First-principles data

* BaNbS3 [P6_3/mmc]: PBEsol formation energy -1.56 eV/atom
* InBP2 [P-4m2]: PBE elastic constant C33 190.7 GPa, elastic constant C44 66.06 GPa, Poisson's ratio (Hill average) 0.251, Vickers hardness (empirical estimate) 8.279 GPa, longitudinal speed of sound in a polycrystal 6.199 km/s, transverse speed of sound in a polycrystal 3.576 km/s
* GeO7Sc2Si [Cm], lattice fixed to that of Y2GeSiO7: PBEsol (remark: without LO-TO splitting) highest zone-center phonon 975 cm-1
* FePtNi6 [P4/mmm]: PBE lattice constant a 3.608 Å, lattice constant c 7.170 Å, density 10.73 g/cm³, mean distance to the nearest neighbour 2.505 Å, shortest distance from Fe to its first shell of neighbours 2.489 Å, longest distance from Fe to its first shell of neighbours 2.552 Å
* N3Nb2V [C2/m]: r2SCAN formation energy -1.13 eV/atom
* SnSi2C3 [P3m1]: optB88-vdW (remark: doubtful: it includes the strain energy of another functional's geometry) formation energy 0.71 eV/atom
* ordered AlP0.75As0.25 [Pm]: r2SCAN longitudinal speed of sound in a polycrystal 7.488 km/s, transverse speed of sound in a polycrystal 4.245 km/s, elastic Debye temperature 508.9 K
* AlIn5Sb6 [P3m1]: optB88-vdW formation energy -0.12 eV/atom